{"formula": "InGaZnO4 with an amorphous structure", "case": "O atom (neighbours In at 2.09 Å (which has 5 O), In at 2.10 Å (5 O), In at 2.14 Å (5 O); 2.63 Å from the defect) at an O vacancy (charge +2; the missing O was bonded to 2 In and 2 Zn; nearest metals Zn at 2.2 Å, In at 2.4 Å, In at 2.4 Å, Ga at 3.0 Å and Zn at 3.5 Å), broadening = 1 eV, energy calibrated to expt. ZnO peak", "xc": "LAK with a full core hole on r²SCAN geometries", "remark": "not checked against measurements; a learned potential made the glass; includes a lasting rearrangement of the glass", "O K-edge XANES peak height (absolute cross section, peak 1 of 4) [Mb]": 0.90, "peak absorption cross section at the oxygen K edge (2nd peak out of 4) [Mb]": 0.58, "σ_peak (O K-edge XAS, peak 3 of 4) [Mb]": 0.60, "oxygen K-edge X-ray absorption cross section at peak 4 of 4 [Mb]": 0.50}